First-principles data

* LiRbTe (P4/nmm, #129), neutral H interstitial defect (H(i)), 48-atom cell: MN15-L (remark: doubtful: differences from other cells or methods may come from unequal k-meshes, smearings or other settings) highest spin magnetic moment among all atomic sites 0.262 μB
* Al2MnV(110) surface (F-43m, #216), 16.6 Å film: DFT-r2SCAN (remark: doubtful) highest spin magnetic moment among all atomic sites 3.377 μB
* MnC2O6 (R-3, #148), sheet, 1 layer: DFT-HSE06 highest spin magnetic moment among all atomic sites 2.822 μB
* CrRbI3 (C2/m, #12): DFT-PBEsol highest spin magnetic moment among all atomic sites 3.719 μB